Relaxed structures from a DFT study of these cases:
- cleavage on the (210) plane of NaCl (Fm-3m)
- the (210) surface of NaCl (Fm-3m)

They can include metastable forms, forms that only their symmetry keeps from distorting, and reference structures, such as a clean host or a free molecule. Many lattices were held, and may come from another functional. Learned potentials proposed many of the starting structures, and made any amorphous part.

A slab (26 Cl and 26 Na atoms), relaxed in r2SCAN with the first 12 atoms held:
52
Lattice="5.5972 0 0 0 12.5158 0 0 0 27.5" pbc="T T F"
Cl 0 5.006 12.508
Na 2.799 5.006 12.508
Na 0 11.264 12.508
Cl 2.799 11.264 12.508
Cl 0 1.252 13.759
Na 2.799 1.252 13.759
Na 0 7.509 13.759
Cl 2.799 7.509 13.759
Na 0 3.755 15.011
Cl 2.799 3.755 15.011
Cl 0 10.013 15.011
Na 2.799 10.013 15.011
Cl 2.799 5.124 6.201
Cl 0 11.382 6.201
Na 0 5.167 6.355
Na 2.799 11.425 6.355
Cl 2.799 1.279 7.539
Cl 0 7.537 7.539
Na 0 1.168 7.61
Na 2.799 7.426 7.61
Na 2.799 3.782 8.641
Na 0 10.04 8.641
Cl 0 3.739 8.684
Cl 2.799 9.997 8.684
Na 2.799 0.019 10.021
Cl 2.799 6.237 10.043
Na 0 6.277 10.021
Cl 0 12.495 10.043
Na 0 2.521 11.248
Cl 2.799 2.522 11.239
Cl 0 8.779 11.239
Na 2.799 8.779 11.248
Cl 0 6.24 16.28
Na 2.799 6.24 16.271
Na 0 12.498 16.271
Cl 2.799 12.497 16.28
Cl 0 2.524 17.476
Na 2.799 2.484 17.498
Na 0 8.742 17.498
Cl 2.799 8.782 17.476
Cl 2.799 5.022 18.835
Cl 0 11.28 18.835
Na 0 4.979 18.878
Na 2.799 11.237 18.878
Na 0 1.335 19.909
Na 2.799 7.593 19.909
Cl 2.799 1.224 19.98
Cl 0 7.482 19.98
Na 2.799 3.594 21.164
Na 0 9.852 21.164
Cl 0 3.637 21.318
Cl 2.799 9.895 21.318

A slab (26 Cl and 26 Na atoms), relaxed in r2SCAN with the first 12 atoms held:
52
Lattice="5.5972 0 0 0 12.5158 0 0 0 30" pbc="T T F"
Cl 0.001 1.252 13.759
Na 2.8 1.252 13.759
Na 0.001 7.509 13.759
Cl 2.8 7.509 13.759
Na 0.001 3.755 15.011
Cl 2.8 3.755 15.011
Cl 0.001 10.013 15.011
Na 2.8 10.013 15.011
Na 0.001 0 16.262
Cl 2.8 0 16.262
Cl 0.001 6.258 16.262
Na 2.8 6.258 16.262
Cl 2.827 5.132 6.262
Na 0.029 5.178 6.416
Cl 0.028 7.633 7.502
Na 2.829 7.544 7.567
Cl 0.027 3.817 8.728
Na 2.826 3.936 8.725
Cl 2.826 10.044 8.732
Na 0.031 10.013 8.843
Na 0.031 6.291 10.003
Cl 2.826 6.313 10.047
Cl 0.026 12.482 9.995
Na 2.827 12.423 10.073
Cl 2.82 2.479 11.145
Na 0.023 2.476 11.169
Cl 0.023 8.767 11.29
Na 2.826 8.793 11.259
Cl 0.02 4.983 12.495
Na 2.825 4.984 12.5
Na 0.023 11.287 12.508
Cl 2.817 11.265 12.539
Na 2.774 2.526 17.507
Cl 5.578 2.53 17.516
Na 5.574 8.739 17.5
Cl 2.782 8.762 17.472
Na 2.774 11.233 18.747
Cl 5.576 11.261 18.718
Na 5.57 5.042 18.843
Cl 2.774 5.035 18.863
Na 2.778 7.605 19.934
Cl 2.77 1.2 19.954
Na 5.569 1.223 19.999
Cl 5.577 7.55 20.014
Na 5.577 10.023 21.161
Na 2.765 3.577 21.276
Cl 5.565 3.699 21.272
Cl 2.778 9.988 21.271
Na 2.774 12.487 22.43
Cl 5.574 12.399 22.496
Na 5.567 2.339 23.582
Cl 2.768 2.384 23.738
